DFT results

## Si vacancy near the interface of SiO2 on the (1-100) face of 4H-SiC, 1.0 Å into 4H-SiC from interface 1, site bonded to 3 C + 1 O
HSE06 results
remark: one site in one model; one charge is only metastable; includes a wider rearrangement of the stack; its rebonding leaves an atom further out short of a bond; not converged with the cell's size; this method missed its lab check; includes rebonding
fixed-geometry -3 → -2 level above the valence-band edge of 4H-SiC: 2.17 eV
lattice relaxation energy following the vertical -3 → -2 transition: 1.61 eV
ΔQ = (Σ mi ΔR_i²)^½ between charge states -2 and -3: 26.3 amu^½ Å

## near-interface Si_C defect in Al2O3/4H-SiC(0001), 3.2 Å inside 4H-SiC from interface 2, where its C face (000-1) meets Al2O3, site bonded to 4 Si
HSE06 results
remark: one site in one model; this method missed its lab check
fixed-geometry +1 → 0 level above the valence-band edge of 4H-SiC: 0.74 eV
lattice relaxation energy following the vertical +1 → 0 transition: 0.38 eV
fixed-geometry 0 → +1 level above the valence-band edge of 4H-SiC: 0.06 eV
lattice relaxation energy following the vertical 0 → +1 transition: 0.29 eV
ΔQ = (Σ mi ΔR_i²)^½ between charge states +1 and 0: 0.9 amu^½ Å